zinc blende gallium monophosphide, phosphorus antisite on the gallium site, charge +1, spin 1/2, about C3v symmetry, nucleus: P with 1 P at 2.25 Å and 3 Ga at 2.39 to 2.43 Å, 3.92 Å from the atom with the most spin, mean of 3 alike | DD-PBE0 on HSE06 geometries | site spin magnetisation (Voronoi-cell integration): 0.063 electrons
ferroelectric orthorhombic hafnium(IV) oxide, fluorine on the oxygen site complexed with fluorine on the oxygen site, charge +1, spin 1/2, on the O site with 3 Hf at a mean 2.10 Å and the O site with 3 Hf at a mean 2.10 Å, about C1 symmetry, nucleus: Hf with 7 O at 2.04 to 2.27 Å, 5.8 Å from the atom with the most spin | PBEsol on HSE06 geometries (remark: this charge is never the stable one; the electron may be partly the host's own) | site spin magnetisation (Voronoi-cell integration): 0.004 electrons